According to HSE06 band edges on the r2SCAN+rVV10 line-up, the short-circuited Ag/PbTiO3/Ag heterostructure (tetragonal P4mm film, all layers (001)-oriented) (16 cation planes thick, ending in TiO2 below and PbO above, fcc Ag strained to fit the film, abrupt single-domain model, polarized toward the top interface) (remark: this method missed its lab check; the electrode is strained by up to 5.0%; sensitive to the k-mesh; a band edge is near the Fermi level in r2SCAN+rVV10, so carriers may spill into the film) has an electron injection barrier at the electrode from which the polarization points away of 1.57 eV, an electron Schottky barrier height with polarization pointing toward the interface of 0.65 eV, a p-type Schottky barrier with polarisation pointing away from the interface of 1.33 eV and an E_F − E_V at the interface that the polarisation points towards of 2.25 eV.
At the RPBE on r2SCAN+rVV10 geometries level, a short-circuited Ru(0001)/Hf0.5Zr0.5O2(111)/Ru(0001) capacitor with a polar Pca2_1 film (6 cation planes thick, ordered alloy, hcp Ru strained to fit the film, abrupt single-domain model, polarization counted from cubic fluorite, with Zr in place of all the outermost cations at its top interface, polarized toward the top interface) (remark: the same calculation in HSE06 missed its lab check) shows an electron injection barrier at the electrode from which the polarization points away of 1.63 eV, an electron Schottky barrier height with polarization pointing toward the interface of 1.89 eV, a p-type Schottky barrier with polarisation pointing away from the interface of 2.50 eV and an E_F − E_V at the interface that the polarisation points towards of 2.24 eV.
According to PBEsol on r2SCAN+rVV10 geometries, a wurtzite-phase ZnO (0001) layer between two grounded Ta-terminated TaC (111) contacts (8 cation layers thick, rock-salt TaC strained to match the film, single domain) (remark: the same calculation in HSE06 missed its lab check; an interface reacted; sensitive to the k-mesh; carriers spilled into the film in r2SCAN+rVV10, so barriers and fields reflect a pinned band edge, not the interface) has an electron injection barrier at the electrode from which the polarization points away of -1.02 eV, an electron Schottky barrier height with polarization pointing toward the interface of -0.30 eV, a p-type Schottky barrier with polarisation pointing away from the interface of 1.72 eV and an E_F − E_V at the interface that the polarisation points towards of 1.00 eV.
According to PBEsol on r2SCAN+rVV10 geometries, WZ AlN(0001) between (0001)-oriented ruthenium plates with no voltage across them (8 cation planes thick, hcp Ru strained to fit the film, abrupt single-domain model, with 2/3 N added for each outermost cation at its top interface, polarized away from the top interface) (remark: the same calculation in HSE06 missed its lab check) has an electron injection barrier at the electrode from which the polarization points away of 1.38 eV, an electron Schottky barrier height with polarization pointing toward the interface of 2.65 eV, a p-type Schottky barrier with polarisation pointing away from the interface of 2.87 eV and an E_F − E_V at the interface that the polarisation points towards of 1.60 eV.
At the TASK on r2SCAN+rVV10 geometries level, a shorted capacitor of polar (Pca21) Hf0.5Zr0.5O2 (111) between Pt(111) electrodes (6 cation planes thick, ordered alloy, fcc Pt strained to fit the film, abrupt single-domain model, polarization counted from cubic fluorite, with Si in place of all the outermost cations at its top interface, polarized away from the top interface) (remark: the same calculation in HSE06 missed its lab check; an electrode reconstructed; rough, as the potential in the film isn't linear; the film became distorted at an interface) shows an electron injection barrier at the electrode from which the polarization points away of 4.13 eV, an electron Schottky barrier height with polarization pointing toward the interface of 2.95 eV, a p-type Schottky barrier with polarisation pointing away from the interface of 1.01 eV and an E_F − E_V at the interface that the polarisation points towards of 2.20 eV.
At the RPBE on r2SCAN+rVV10 geometries level, a wurtzite-phase Al0.67Sc0.33N (0001) layer between two grounded Ti-terminated TiN (111) contacts (8 cation planes thick, ordered alloy with zigzag chains of the minority cation, rock-salt TiN strained to the film, abrupt single-domain model, Ta replacing the metal in the electrode's first plane at the top interface, P pointing toward the top interface) (remark: the same calculation in HSE06 missed its lab check; the electrode is strained by up to 5.6%) shows an electron injection barrier at the electrode from which the polarization points away of 0.59 eV, an electron Schottky barrier height with polarization pointing toward the interface of 1.43 eV, a p-type Schottky barrier with polarisation pointing away from the interface of 2.44 eV and an E_F − E_V at the interface that the polarisation points towards of 1.60 eV.
At the PBEsol on r2SCAN+rVV10 geometries level, a short-circuited TiN(111)/Hf0.5Zr0.5O2(001)/TiN(111) capacitor with a polar Pca2_1 film and Ti-terminated electrodes (8 cation planes thick, ordered alloy, rock-salt TiN strained to fit the film, abrupt single-domain model, polarization counted from cubic fluorite, with V in place of all the outermost cations and 1/2 O added for each outermost cation at its top interface, polarized away from the top interface) (remark: the same calculation in HSE06 missed its lab check; some inner layers became distorted; sensitive to spin) shows an electron injection barrier at the electrode from which the polarization points away of 1.90 eV, an electron Schottky barrier height with polarization pointing toward the interface of 0.45 eV, a p-type Schottky barrier with polarisation pointing away from the interface of 2.15 eV and an E_F − E_V at the interface that the polarisation points towards of 3.60 eV.
At the PBEsol with a finer k-mesh on r2SCAN+rVV10 geometries level, a shorted capacitor of wurtzite Zn0.67Mg0.33O (0001) between V-ended VN(111) electrodes (8 cation planes thick, ordered alloy with zigzag chains of the rarer cation, rock-salt VN strained to fit the film, single domain) (remark: the same calculation in HSE06 missed its lab check; an electrode reconstructed; an interface reacted; carriers spilled into the film in r2SCAN+rVV10, so barriers and fields reflect a pinned band edge, not the interface) shows an electron injection barrier at the electrode from which the polarization points away of -1.16 eV, an electron Schottky barrier height with polarization pointing toward the interface of 0.09 eV, a p-type Schottky barrier with polarisation pointing away from the interface of 2.75 eV and an E_F − E_V at the interface that the polarisation points towards of 1.50 eV.
According to PBEsol on r2SCAN+rVV10 geometries, a shorted capacitor of polar (Pca21) HfO2 (001) between Ti-ended TiN(111) electrodes (8 cation planes thick, rock-salt TiN strained to fit the film, abrupt single-domain model, polarization counted from cubic fluorite, with 1 O removed for each outermost cation at its top interface, polarized away from the top interface) (remark: the same calculation in HSE06 missed its lab check) has an electron injection barrier at the electrode from which the polarization points away of 1.12 eV, an electron Schottky barrier height with polarization pointing toward the interface of 1.13 eV, a p-type Schottky barrier with polarisation pointing away from the interface of 3.26 eV and an E_F − E_V at the interface that the polarisation points towards of 3.25 eV.
According to spin-polarized r2SCAN+rVV10 on geometries relaxed without spin, (0001)-oriented wurtzite Al0.67Sc0.33N between shorted (110)-oriented molybdenum electrodes (8 cation planes thick, ordered alloy with zigzag chains of the rarer cation, bcc Mo strained to fit the film, single domain, with Y in place of all the outermost cations at its top interface, polarized away from the top interface) (remark: the same calculation in HSE06 missed its lab check; carriers spilled into the film in r2SCAN+rVV10, so barriers and fields reflect a pinned band edge, not the interface) has an electron injection barrier at the electrode from which the polarization points away of -0.38 eV, an electron Schottky barrier height with polarization pointing toward the interface of 1.59 eV, a p-type Schottky barrier with polarisation pointing away from the interface of 3.78 eV and an E_F − E_V at the interface that the polarisation points towards of 1.81 eV.
At the HSE06 band edges on the r2SCAN+rVV10 line-up level, a shorted capacitor of polar (Pca21) HfO2 (001) between Mo(110) electrodes (8 cation planes thick, bcc Mo strained to fit the film, abrupt single-domain model, polarization counted from cubic fluorite, with 1/2 O added and 1/2 H added for each outermost cation at its top interface, polarized away from the top interface) (remark: this method missed its lab check) shows an electron injection barrier at the electrode from which the polarization points away of 2.39 eV, an electron Schottky barrier height with polarization pointing toward the interface of 2.79 eV, a p-type Schottky barrier with polarisation pointing away from the interface of 3.76 eV and an E_F − E_V at the interface that the polarisation points towards of 3.35 eV.
According to PBEsol on r2SCAN+rVV10 geometries, a wurtzite Al0.86Sc0.14N(0001) capacitor with N-terminated WN(0001) electrodes under short-circuit boundary conditions (8-cation-plane alloy film, zigzag-chain minority-cation order, NiAs-type WN strained to match, abrupt contacts, single-domain state) (remark: the same calculation in HSE06 missed its lab check; an electrode reconstructed) has an electron injection barrier at the electrode from which the polarization points away of 2.61 eV, an electron Schottky barrier height with polarization pointing toward the interface of 2.89 eV, a p-type Schottky barrier with polarisation pointing away from the interface of 0.80 eV and an E_F − E_V at the interface that the polarisation points towards of 0.52 eV.